{"formula": "Sr2TiPd4Sb3", "sg": "P-4m2", "xc": "r2SCAN meta-GGA", "heat of formation [eV/atom]": -0.8}
{"formula": "monoclinic PdAgAu4", "sg": "C2/m, No. 12", "xc": "r2SCAN meta-GGA", "heat of formation [eV/atom]": -0.1}
{"formula": "orthorhombic TiPdAs", "sg": "Pnma, No. 62", "xc": "r2SCAN meta-GGA", "heat of formation [eV/atom]": -0.8}
{"formula": "monoclinic K2Cr3O10", "sg": "P21/c, No. 14", "xc": "r2SCAN meta-GGA", "heat of formation [eV/atom]": -1.9}
{"formula": "tetragonal PdInSb", "sg": "P42/mmc, No. 131", "xc": "r2SCAN meta-GGA", "heat of formation [eV/atom]": -0.4}
{"formula": "orthorhombic TiPt", "sg": "Pnma, No. 62", "xc": "r2SCAN meta-GGA", "heat of formation [eV/atom]": -1.0}
{"formula": "trigonal NaMg(SO4)2", "sg": "P-3m1, No. 164", "xc": "r2SCAN meta-GGA", "heat of formation [eV/atom]": -1.8}
{"formula": "rhombohedral Ti3TeS8", "sg": "R-3m, No. 166", "xc": "r²SCAN+rVV10", "heat of formation [eV/atom]": -1.1}
{"formula": "tetragonal Pd5AuP", "sg": "P4/mmm, No. 123", "xc": "r2SCAN meta-GGA", "heat of formation [eV/atom]": -0.3}
{"formula": "LuBiV2O8", "sg": "I-4m2", "xc": "r2SCAN meta-GGA", "heat of formation [eV/atom]": -2.7}
{"formula": "triclinic C16H15N3O2", "sg": "P-1, No. 2", "xc": "r²SCAN+rVV10", "heat of formation [eV/atom]": -0.2}
{"formula": "Sr2F5", "sg": "Ibam", "xc": "r2SCAN meta-GGA", "heat of formation [eV/atom]": -3.6}
{"formula": "rhombohedral BaCa2Mg2Sn2", "sg": "R-3m, No. 166", "xc": "r2SCAN meta-GGA", "heat of formation [eV/atom]": -0.5}
{"formula": "tetragonal Fe5Al3B2", "sg": "P4/mbm, No. 127", "xc": "r2SCAN meta-GGA", "heat of formation [eV/atom]": -0.2}
{"formula": "cubic UPuFeRu", "sg": "F-43m, No. 216", "xc": "r2SCAN meta-GGA", "heat of formation [eV/atom]": -0.2}
{"formula": "monoclinic YSbO2S", "sg": "P21/m, No. 11", "xc": "r2SCAN meta-GGA", "heat of formation [eV/atom]": -2.2}
{"formula": "Na3CdF6", "sg": "R-3", "xc": "r2SCAN meta-GGA", "heat of formation [eV/atom]": -2.5}
{"formula": "orthorhombic V5Rh6Ga", "sg": "Immm, No. 71", "xc": "r2SCAN meta-GGA", "heat of formation [eV/atom]": -0.5}
{"formula": "orthorhombic BaEu2Mn2O7", "sg": "Cmcm, No. 63", "xc": "r²SCAN+U", "heat of formation [eV/atom]": -2.8}
{"formula": "tetragonal NaCaScF6", "sg": "P42nm, No. 102", "xc": "r2SCAN meta-GGA", "heat of formation [eV/atom]": -4.0}
{"formula": "monoclinic Sc2Se2S", "sg": "C2/m, No. 12", "xc": "r2SCAN meta-GGA", "heat of formation [eV/atom]": -2.0}
{"formula": "tetragonal NiRh2Al3", "sg": "P4/mmm, No. 123", "xc": "r2SCAN meta-GGA", "heat of formation [eV/atom]": -1.0}
{"formula": "orthorhombic La2Ir2Al", "sg": "Immm, No. 71", "xc": "r2SCAN meta-GGA", "heat of formation [eV/atom]": -0.8}
{"formula": "rhombohedral Zr3Ni4", "sg": "R-3, No. 148", "xc": "r2SCAN meta-GGA", "heat of formation [eV/atom]": -0.4}